Computed values

When cadmium vanadium oxide (CdV4O10) [P-1, #2] is calculated with r2SCAN+U (remark: the magnetic order is undecided), the magnetic moment is 0.1 μ_B/atom. We ran r²SCAN on barium molybdenum oxide (Ba3Mo2O7) [I4/mmm, #139] and found that its magnetic moment is 0.0 μ_B/atom. When La2AgIn3 intermetallic [P3m1, #156] is calculated with r²SCAN, the magnetic moment is 0.0 μ_B/atom. When iron germanide (Fe7Ge3) [R-3m, #166] is calculated with GGA-PBEsol, the magnetic moment is 0.0 μ_B/atom.